1. metal-ferroelectric-metal stack of (001)-oriented Pca2_1 Hf0.5Zr0.5O2 and Si-terminated CoSi2(001) at zero bias, 8 cation planes thick, ordered alloy, fluorite-type CoSi2 strained to fit the film, abrupt single-domain model, polarization counted from cubic fluorite, with 1/2 H added for each outermost cation at its top interface: PBEsol on r2SCAN+rVV10 geometries (remark: not checked against measurements; the electrode is strained by up to 5.1%) change in mean electron barrier of both interfaces on polarization reversal (P_up − P_down) -0.19 eV, [E(P↑) − E(P↓)]/A 0.50 J m⁻²
2. shorted capacitor of wurtzite AlN (0001) on Pt(111) and under Ti-ended TiN(111), 8 cation planes thick, fcc Pt and rock-salt TiN strained to fit the film, abrupt single-domain model: r2SCAN+rVV10 (remark: not checked against measurements; an electrode reconstructed) change in mean electron barrier of both interfaces on polarization reversal (P_up − P_down) 0.19 eV, [E(P↑) − E(P↓)]/A 3.23 J m⁻², first-order estimate of the voltage applied to the top electrode for equal stability of both polarities -1.19 V
3. shorted metal-ferroelectric-metal structure of Pca2_1 Hf0.5Zr0.5O2(001) with W(110) as top and bottom electrodes, 8 cation planes thick, ordered alloy, bcc W strained to fit the film, abrupt single-domain model, polarization counted from cubic fluorite, with V in place of all the outermost cations and 1/2 O added for each outermost cation at its top interface: r2SCAN+rVV10 (remark: not checked against measurements; sensitive to spin) change in mean electron barrier of both interfaces on polarization reversal (P_up − P_down) 0.05 eV
4. a shorted capacitor of wurtzite AlN (0001) between Ti-ended TiN(111) electrodes, 8 cation planes thick, rock-salt TiN strained to fit the film, abrupt single-domain model, with 2/3 N added for each outermost cation at its top interface: LDA on r2SCAN+rVV10 geometries (remark: not checked against measurements; an electrode reconstructed) change in mean electron barrier of both interfaces on polarization reversal (P_up − P_down) -0.19 eV, [E(P↑) − E(P↓)]/A -3.69 J m⁻²